Formula & Symmetry & Method & Remark & Longitudinal acoustic velocity (polycrystalline average) [km/s] & Transverse acoustic velocity v_T in polycrystalline form [km/s] & Debye temperature (elastic) [K] \\
\hline
Ba3ZnO & Pm-3m & SevenNet-0 (machine-learned potential) & - & 3.375 & 1.594 & 165.2 \\
CoCu7 & Fm-3m & r2SCAN & not the ground state; doubtful & 5.173 & 2.616 & 386.7 \\
Ca2AgAs & Fm-3m & BEEF-vdW & - & 4.091 & 2.366 & 266.8 \\
ZrTiCu & Imma & PBEsol & - & 5.089 & 2.422 & 318.0 \\
Fe3Ir & Pm-3n & SevenNet-0 (machine-learned potential) & - & 4.833 & 1.627 & 236.4 \\
RuPtZnAl & F-43m & MACE-MPA-0 (machine-learned potential) & - & 5.261 & 2.757 & 381.9 \\
CuIn2 & Fm-3m & PET-OMAD-S (machine-learned potential) & - & 3.571 & 1.817 & 222.1 \\
InAlBP3 & Pmn21 & PBEsol & - & 6.610 & 3.771 & 472.5 \\